First-principles data

DFT (r2SCAN) gives SnSi6C7 (R3m) an electron effective mass m* of 0.44 mₑ. PET-OMAD-S+D3(BJ) (machine-learned potential) predicts that CuAu-type GaInP2 has a lowest zone-center optical phonon frequency (negative if imaginary) of 67.16 cm⁻¹. Stillinger-Weber (force field) gives ZnCdS2 (P3m1, No. 156) (+2% axial strain along [0001] at fixed cross-section) an energy difference ΔE with respect to the unstrained lattice of 3.306 meV per atom and a uniaxial stress (tension positive) of 2.263 GPa. PBE+D3(BJ) gives ZnTe (zinc telluride) (F-43m, No. 216) a calculated minimum direct band gap of 1.283 eV. Measurements on it find a band gap of 2.26 eV (cubic, 300 K). DFT (PBE) gives GaCuSSe (Cc, No. 9) an electron effective mass m* of 0.09 mₑ. PBE+D3(BJ) gives In3Al4P3As4 (R3m) (at 3 GPa) a volume of 23 Å³/atom. DFT (PBEsol) gives a 2D sheet of Sn3S2Se4 (biaxial strain ε_∥ = +0.8%) (remark: doubtful) an E_vac − E_CBM of 5.2 eV. DFT (PBE) gives tetragonal dimanganese antimonide (-1.6% (001) biaxial strain) a DOS within ~0.4 eV of E_F of 0.831 states/eV per atom, a largest single-site spin moment (m_max) of 3.203 μ_B, an energy difference ΔE with respect to the unstrained lattice of 4.519 meV per atom and an average in-plane stress (tensile positive) of -2.970 GPa. Measurements on unstrained Mn2Sb (Cu2Sb type, P4/nmm) find an ordered moment of 2.13 μB (for Mn, M(I) site).